Calculated properties

When the neutral hafnium vacancy (VHf) in monoclinic Hf2Mg3N6Ta in C2/m (36-site supercell, all Δμ = 0 relative to the elemental phases) is calculated with GGA-PBEsol, the defect formation energy is 5.93 eV. When a neutral As vacancy (site 1 of 3) in Al6PAs5 in P-4m2 (48-atom cell, from the pure elements) is calculated with PET-OMat-S (machine-learned potential), the defect formation energy is 3.70 eV.